DFT results

ωB97M-V//ωB97X-D3(BJ) run on gaseous CF3SO2 (remark: not checked against measurements) finished: electron affinity E(optimized neutral) − E(optimized anion) = 3.48 eV
r2SCAN with spin–orbit coupling run on FeB-type TiB (remark: not checked against measurements) finished: Sharvin conductance per unit area through the (111) plane = 0.851 ×10¹⁵ S/m², average Sharvin conductance per unit area over all plane orientations = 0.714 ×10¹⁵ S/m²
r2SCAN run on low-density amorphous structure of InGaZnO4 at 5.53 grams per cubic centimetre, O atom (neighbours Ga at 1.80 Å (which has 4 O), Ga at 1.90 Å (4 O), Zn at 2.01 Å (5 O); 3.42 Å from the defect) at an O vacancy holding two H (charge 0; as two H on metals; the missing O was bonded to 4 In; nearest metals In at 2.1 Å, In at 2.3 Å, In at 2.3 Å, In at 2.5 Å and Zn at 3.5 Å) (remark: such values missed their lab check; a learned potential made the glass; the structure isn't a minimum in HSE06) finished: C_Q(¹⁷O) = 5.14 MHz, quadrupolar asymmetry = 0.69
scalar-relativistic ωB97M-V run on isolated neutral Ar–Kr atom pair, most stable electronic state found, E = 0 for the dissociated atoms (remark: the same calculation in r2SCAN missed its lab check on noble gases' repulsion below 80 eV) finished: interaction energy at a separation of 1.8 Å = 11.55 eV, interaction energy at a separation of 2 Å = 6.256 eV, interaction energy at a separation of 2.2 Å = 3.295 eV, interaction energy at a separation of 2.4 Å = 1.683 eV, interaction energy at a separation of 2.6 Å = 0.829 eV, interaction energy at a separation of 2.8 Å = 0.388 eV